WC predicts that ordered Sn$_{0.75}$Si$_{0.25}$O$_{2}$ (space group P3) (remark: doubtful: it includes the strain energy of another functional's geometry) has an energy of mixing from SiO2 and SnO2 in the P6322 structure of 11.84 meV/atom.